Calculated properties

Within DFT-PBEsol, Zr3ScS4 (space group No. 221) is found to have a mass density of 5.412 g/cc, a ⟨dNN⟩ of 2.578 angstrom, an a of 5.157 angstrom and a mean Zr-site bond distance (CN = 6) of 2.578 angstrom. Within B1WC, Li2MgSiS4 (space group No. 82) (biaxially strained by +1% in the (001) plane) is found to have a computed band-gap energy of 4.44 eV. B7NAs6 (space group I-4m2) was studied in DFT (LDA), where its computed min. direct gap equals 0.431 eV. Ge2Si11C (space group Imm2) (at 12 GPa) was studied in MACE-MPA-0 (machine-learned potential), where its average volume per atom equals 17.2 Å³/atom.